DFT results

compound	space group	functional	formation enthalpy [eV/atom]
Sr2TiRuS6	I4/m	MACE-MPA-0 (machine-learned potential)	-1.2